Q: What does DD-r2SCAN give for a V_{N}-C_{Si} pair in beta-Si₃N₄ in No. 176 (N site with 3 Si ligands, mean bond length 1.73 Å, net spin moment 1 μB when the charge is +2 and 0 μB when it is +1) (remark: one charge is never the lowest (negative U); such values missed their lab check)?
A: The photon energy of vertical emission on electron capture at charge +2, if radiative is 4.12 eV and the vertical photoionization energy for hole emission from charge state +2 is 2.83 eV.

Q: What does HSE06 ΔSCF give for a Zr atom (bonded to 1 H at 2.03 Å and 6 O at 2.07 to 2.50 Å; bonded to the added H; 1.4 Å into the orthorhombic Hf0.5Zr0.5O2 from the interface) at an O vacancy with added 2 H (charge +2; 0.7 Å into the amorphous SiO2 from the interface) in a stack of layer of (100)-oriented o-Hf₀.₅Zr₀.₅O₂ with an amorphous SiO₂ underlayer (remark: atoms' shifts narrowly missed their lab check; one small model of the interface; the alloy is an ordered stand-in; includes a wider rearrangement of the stack)?
A: The zirconium 3d binding-energy shift relative to the mean line inside defect-free orthorhombic Hf₀.₅Zr₀.₅O₂ is 0.79 eV.

Task: estimate the rev-vdW-DF2 on r2SCAN+rVV10 geometries result for the reaction Ti-O + H2 → Ti-H + H-O of one molecule with one Ti-O bond in SrTiO₃ with an amorphous structure (one typical scissile bond of 1.99 Å, first coordination shell of the attacked Ti: 5 O, of the leaving O: 2 Ti, 2 Sr at 86°, 97° and 101° from the bond) (remark: not checked against measurements; a learned potential made the glass; the search is unsure in glasses with a metal).
Answer: pre-reactive complex energy relative to the separated reactants (free molecule and empty glass) 0.58 eV

Q: What does G0W0@ωB97X-D3(BJ)//ωB97X-D3(BJ) give for gaseous AlH(SiMe3) (name: hydrido(trimethylsilyl)aluminium) (remark: not checked against measurements)?
A: The negative of the energy of occupied level 7 relative to vacuum, counted from the highest, degenerate levels grouped is 13.7 eV, the negative of the energy of occupied level 8 relative to vacuum, counted from the highest, degenerate levels grouped is 13.9 eV, the negative of the energy of occupied level 9 relative to vacuum, counted from the highest, degenerate levels grouped is 14.4 eV, the negative of the energy of occupied level 10 relative to vacuum, counted from the highest, degenerate levels grouped is 14.7 eV, the negative of the energy of occupied level 11 relative to vacuum, counted from the highest, degenerate levels grouped is 15.7 eV and the negative of the energy of occupied level 12 relative to vacuum, counted from the highest, degenerate levels grouped is 22.0 eV.

Q: What does HSE give for a single Si vacancy in the near-interface region of Al₂O₃ on (001)-oriented Si (in Si, 4.6 Å from interface 1 (upper Si(001) face in contact with Al₂O₃), site coordinated by 4 Si) (remark: one site in one model; the defect moves or rebonds away from this site; a nearby site is lower; a lower state of another sort isn't counted; includes a wider rearrangement of the stack; not converged with the cell's size; this method missed its lab check; includes rebonding)?
A: The mass-weighted displacement ΔQ between charge states 0 and -2 is 15.4 amu^½ Å.

Q: What does rev-vdW-DF2 give for decomposition of SiH₃CH₃* to CH₃* + SiH₃* on t-MoSi₂(112) with Si termination and a precoverage of 6.5 Br/nm² (cell cross-section 1.24 nm^2) (remark: not checked against measurements; the surface itself rearranges; the layer rearranges into a higher form than its reference, and a lower one may exist; the layer has a lower arrangement that the search missed)?
A: The ΔE of reaction with adsorbates at infinite separation is -0.15 eV.

Q: What does PBE0-D3(BJ)//ωB97X-D3(BJ) give for the gas-phase dissociative ionization e⁻ + HfF2(NMe2)2 → HfF2(NMe2) + NMe2⁺ (rearranged) + 2 e⁻ (remark: not checked against measurements)?
A: The thermochemical threshold E_th(0 K) is 9.75 eV.

Task: estimate the r2SCAN on HSE06 geometries result for a F_{O}-C_{O} pair in HfZrO₄ in No. 7 (polar orthorhombic phase, Hf and Zr in alternate (001) planes, charge -2, spin 1/2, on the O site with 1 Hf and 2 Zr at a mean 2.11 Å and the O site with 2 Hf and 2 Zr at a mean 2.19 Å, about C1 symmetry, nucleus: Zr with 7 O at 2.08 to 2.22 Å, 3.31 Å from the atom with the most spin) (remark: not checked against measurements).
Answer: quadrupole interaction constant eQV_zz/h for zirconium-91 13.9 MHz

Task: estimate the B3LYP-D4/C-PCM with 12 explicit outer waters result for [Bi(C₂H₃O₂)(OH)(H₂O)₄]⁺ in aqueous solution (pentagonal pyramidal, singlet, ligand bound by 1 carboxyl O; ligand, in any protonation state: acetate).
Answer: average Bi–O bond distance for coordinated carboxy groups 2.488 Å, ⟨r(Bi–O_OH)⟩ 2.130 Å, mean bismuth–oxygen distance for inner-sphere water ligands 2.522 Å, number of solute–H···OH₂ hydrogen bonds to the outer waters 8 and number of H-bonds accepted by the solute from the outer waters 4

Q: What does r2SCAN+rVV10 on r2SCAN geometries give for the recoil ejection of Cl from the surface of (110) face of silicon with every top atom singly terminated by hydrogen and a subsequent HCl loading of 3.2 nm⁻² (T = 0 K, cell area A = 1.25 nm², outward recoil ⊥ surface, outermost Cl bound to 1 surface Si) (remark: the same calculation in r2SCAN missed its lab check on differences between elements' cohesive energies)?
A: The energy required to fully detach neutral Cl without re-optimisation of any atomic positions is 4.58 eV.

Q: What does RPBE//rev-vdW-DF2 give for HCOOH* → CHOH* + O* on Ru(0001) with 3.1 Me-amd per nm² (1.59 nm² cell, Me-amd: N,N'-dimethylacetamidinate)?
A: The apparent activation energy relative to the gas-phase reactant is 1.86 eV.

Task: estimate the ωB97M-V//ωB97X-D3(BJ) result for the gas-phase dissociative ionization e⁻ + Co(CO)2(NO)(py) → Co(CO)2(py)⁺ + NO + 2 e⁻ (py: pyridine) (remark: not checked against measurements; spin-contaminated).
Answer: thermochemical threshold E_th(0 K) 7.15 eV

Task: estimate the r2SCAN on r2SCAN+rVV10 geometries result for a surface Zn atom (bonded to 3 O, and to Br of the adsorbate; 1.1 Å below the adsorbate-free surface's top heavy atom; one of 2 alike) beside the adsorbed product of the step O-H* + SnBr4 → O-SnBr3* + HBr on (0001)-oriented wurtzite-phase ZnO, surface-hydroxylated to 5.6 bridging OH groups/nm² (at a coverage of 0.92/nm²) (remark: the slab has an unscreened polarization field; the product may have lower forms).
Answer: initial-state Bader charge of Zn (no core hole) 1.28 e and final-state partial charge on Zn from Bader analysis, including the charge of the core hole 1.84 e

Q: What does HSE06 (partly with r2SCAN force constants) + T-matrix and Boltzmann transport give for Ba on C's site in C in Fd-3m (charge -2, no free-carrier scattering) (remark: the same calculation in r2SCAN missed its lab check on dopants that give free carriers; rough, as it's largely extrapolated to long waves; from a small supercell, whose images affect the defect strongly)?
A: The lattice thermal conductivity at 300 K for a defect concentration of 1 × 10²¹ cm⁻³ is 92.3 W m-1 K-1.

Q: What does HSE give for a Cᵢ-Ga_{Si} pair in 4H-SiC (lowest-energy configuration for each charge state) (remark: not checked against measurements)?
A: The P_min (q = -1, E_F at VBM), lowest principal value of the elastic dipole tensor P_ij (P > 0 for expansion) is 13.3 eV, the intermediate principal value of the elastic dipole tensor (positive = expansive) for charge state -1, Fermi level at the VBM is 22.1 eV and the highest elastic dipole principal value for the defect with charge -1, Fermi level at the top of the valence band (expansion positive) is 30.1 eV.

Task: estimate the binary-encounter-Bethe (BEB) theory on Hartree-Fock orbitals with an ωB97M-V threshold result for gaseous Ga(OAc)2 (name: bis(acetato)gallium) (remark: this method missed its lab check).
Answer: peak electron-impact TICS 15.8 Å²